Simulation summary

compound & case & functional & remark & result \\
\hline
free-standing (100) slab of antipolar orthorhombic (Pbca) ZrO2 with 2 cation layers & orientation given in the axes of a 10.1 × 5.3 × 5.1 Å cell, both faces clean & PBEsol on r2SCAN+rVV10 geometries & not checked against measurements & surface formation energy (mean of both faces) 1.57 J/m^2; excess energy over the monoclinic bulk crystal (space group P21/c) 1351.5 meV per cation; total energy of the corresponding bulk phase relative to the bulk m-phase (P21/c) 41.0 meV per cation; magnitude of the vacuum-level offset between the two faces 0.00 eV \\
m-HfO2 (111) slab in vacuum (P21/c, 5 cation layers) & 1 H2O adsorbed on each surface per 49 Å² cell & r2SCAN+rVV10 & this method missed its lab check & surface formation energy (mean of both faces, relative to the crystal and free H2O at 0 K) 1.10 J/m^2; E_ads per H2O on the clean slab (negative if exothermic) -1.896 eV \\